Calculated properties

According to PBE0-D3(BJ)/SMD//B3LYP-D4, the aqueous cleavage of the Hf-O bond of HfF3-OSi(OH)3 (a cluster model of a silicate of Hf) by HCl (3 further explicit waters, etchant at 1 mol/L, its parts already together, a path on which the metal first binds the new group) (remark: this method missed its lab check; the metal has fewer neighbors than in many solids, so may react far more easily than its film; the metal may hold too few waters; ωB97M-V's barriers on metals are below measured ones; forms with a further bridge, which can be much lower, were left out) has an activation free energy at 25 °C (largest rise from the reactants or any earlier minimum) of 44.7 kJ/mol and a log₁₀(k_TST/s⁻¹) per bond (25 °C, [preassociated etchant] = 1 M) of 5.0. According to r²SCAN-D4/SMD//B3LYP-D4, the aqueous cleavage of the Zr-O bond of Zr(OSiH3)2(OH)-OSiH3 (a cluster model of a silicate of Zr) by water (3 further explicit waters, in pure water, hydrolysis) (remark: this method missed its lab check; the metal has fewer neighbors than in many solids, so may react far more easily than its film; the metal may hold too few waters; ωB97M-V's barriers on metals are below measured ones; forms with a further bridge, which can be much lower, were left out) has an activation free energy at 25 °C (largest rise from the reactants or any earlier minimum) of 48.5 kJ/mol and a log₁₀(k_TST/s⁻¹) per bond (pure H₂O, 25 °C) of 4.3.